Calculated properties

At the HSE level, Sr2PtCd3Ga4 in #115 shows a calculated band gap of 0.00 eV.
At the DFT-LDA level, Ir3Al in #140 (at 10 GPa) shows a calculated band gap of 0.00 eV.
At the r²SCAN level, Hf2LiNi3Al2 in #156 shows a calculated band gap of 0.00 eV.
According to TASK, BeHg3SeTe3 in #38 has a calculated band gap of 0.61 eV.
At the HSE level, LiBaAgHfS4 in #112 shows a calculated band gap of 2.81 eV.
At the WC level, Ca4SiGeO8 in #65 shows a calculated band gap of 4.03 eV.
According to optB88-vdW, Cd2Zn3Se3Te2 in #160 (at 0.5 GPa) (remark: doubtful: the gap is so narrow that the bands may be crossed or inverted) has a calculated band gap of 0.02 eV.
According to TASK, TiRu3Al5 in #44 (at 5 GPa) has a calculated band gap of 0.00 eV.
At the PBE0 level, brownmillerite Sr2In2O5 in Ima2 (+0.8% biaxial strain in the (100) plane) shows a calculated band gap of 3.02 eV.
According to rVV10, ZrTaVMoS8 in #25 has a calculated band gap of 0.00 eV.
At the DD-r²SCANH level, K2TiBr4I2 in #12 shows a calculated band gap of 3.23 eV.
According to GGA-PBEsol, Sc4AsSb2Bi in P2/m (at 1 GPa) has a calculated band gap of 0.00 eV.
According to HSE, FeCo2Ni5 in Cmmm has a calculated band gap of 0.00 eV.
At the M05 level, K2MgZrSe3S in #12 (C2/m ordering, 50% unlike pairs) shows a calculated band gap of 2.70 eV.
According to TPSSh, ditantalum pentoxide in #12 has a calculated band gap of 4.23 eV. As measured, Ta2O5 (phase not stated) has a band gap of 4.0 eV (approximate).
At the AM05 level, nickel orthogermanate in #227 shows a calculated band gap of 0.44 eV.
At the HSE level, Hf4Si2CN in #164 shows a calculated band gap of 0.00 eV.
At the HSE03 level, La2Hf2O5Se2 in #139 (+1.5% (001) biaxial strain, out-of-plane dimension fixed) shows a calculated band gap of 2.78 eV.
According to r²SCAN+rVV10, CdMn3Se2Te2 in #160 (remark: not the ground state) has a calculated band gap of 0.28 eV.
At the vdW-DF level, Mn4Ru8SbAs3 in #221 (under uniaxial strain of -2.25% in the [001] direction) shows a calculated band gap of 0.00 eV.
At the SG4 level, TaPd6Al in #123 shows a calculated band gap of 0.00 eV.
According to HSE06+D3(BJ), C6H8N2O4 in #14 has a calculated band gap of 4.63 eV.
According to HSE12s, nickel(II) perrhenate in #147 (↑↑ spin arrangement) has a calculated band gap of 5.02 eV.
At the optB86b-vdW level, YFeIrSi2 in I-4m2 (-2% biaxial strain in the (001) plane) shows a calculated band gap of 0.00 eV.